r2SCAN predicts that cubic SrMoO3 (Pm-3m) has a mean absorption cross section per unit volume of a small sphere in water at wavelengths from 700 to 1350 nm of 10.3 μm² per μm³ and a mean absorption cross section per unit volume of a small sphere in water at wavelengths from 400 to 700 nm of 37.3 μm² per μm³.

r2SCAN predicts that cubic Ba₄Ir₆O₁₉ (I23) (wavelength: 633, thickness: 10) has a mean absorption cross section per unit volume of a small sphere in water at wavelengths from 700 to 1350 nm of 14.6 μm² per μm³ and an avg. imaginary dielectric constant from band-to-band transitions (800–2500 nm) of 19.6.

r2SCAN gives tetragonal NaFeNb₂O₆ (P4₂/nmc) (wavelength: 633, thickness: 10) a mean absorption cross section per unit volume of a small sphere in water at wavelengths from 700 to 1350 nm of 24.5 μm² per μm³ and an avg. imaginary dielectric constant from band-to-band transitions (800–2500 nm) of 4.1.

r2SCAN gives trigonal Sr₂LaZnTe₂ (P3̄m1) (wavelength: 633, thickness: 10) a mean absorption cross section per unit volume of a small sphere in water at wavelengths from 700 to 1350 nm of 18.3 μm² per μm³ and an avg. imaginary dielectric constant from band-to-band transitions (800–2500 nm) of 15.5.